Calculated properties

- Ag2PbO2 (silver plumbite) in C2/c, monoclinic, -1.2% biaxial strain in the (010) plane: DD-PBE0 calculated band gap 2.2 eV
- Cu2SiO3 in Cmc21, orthorhombic, +1.6% biaxial strain in the (100) plane, other dimensions held: r2SCAN+D3(BJ) calculated band gap 1.5 eV
- BaRh2GeP in I4mm, tetragonal: BEEF-vdW calculated band gap 0.0 eV
- YBiO4 in C2/c, monoclinic: GGA-PBEsol (remark: doubtful: two programs disagree under PBEsol) calculated band gap 0.7 eV
- KAuP2 in Cm, monoclinic: HSE calculated band gap 0.8 eV
- HfCu3S4 in P-43m, cubic: WC calculated band gap 0.0 eV
- Al2PAs in P3m1, at 2 GPa: LDA calculated band gap 1.6 eV
- Fe2O5 in C2/m, monoclinic: LDA (remark: not the ground state) calculated band gap 0.0 eV
- K4Pt2SeS3 in C2, monoclinic: HISS calculated band gap 2.8 eV
- Pt3Al in Pm-3m, cubic, -1.5% uniaxial strain along [111]: mBEEF calculated band gap 0.0 eV
- Fr5CuO2Po in P4/mmm: HSE calculated band gap 1.3 eV
- CuBC4N4 (copper(I) tetracyanoborate) in P-43m, cubic: evGW0@PBEsol calculated band gap 5.8 eV